Simulation summary

Compound, Symmetry, System, Method, Remark, Result
alpha-quartz SiO2, "P3221, No. 154", "vacancy-Mg pair (Va_{O}–Mg_{Si}), net spin moment: 0 μB for charge 0, 1 μB for charge -1, metastable defect configuration for charge 0", r2SCAN, it has rearranged away from the named sites; such energies were too low in their lab check, "E_em^vert (e⁻ capture, initial q = 0) 0.49 eV; vertical photoionisation energy for electron release from charge state -1 5.47 eV; vertical PL energy, valence band hole captured by the defect at q = -1 1.14 eV; E_opt (vertical), hole photoionization to the valence band from charge 0 6.12 eV"
pristine (001) facet of m-HfO2, -, "F atom (in F4Mo; bonded to Mo; F-Mo 1.86 Å) of reacted MoF6 (split into F4Mo (on Hf and O) and 2 × F (on Hf)), coverage = 0.95/nm2", r2SCAN on r2SCAN+rVV10 geometries, "the surface is metastable, as it has a lower form; other products may be lower", "net Bader charge of the fluorine atom in the ground state -0.56 e; net Bader charge of the core-ionized fluorine atom, core-hole charge included 0.05 e; adsorbate Bader electron gain in the core-hole state (overstates charge transfer) 0.43"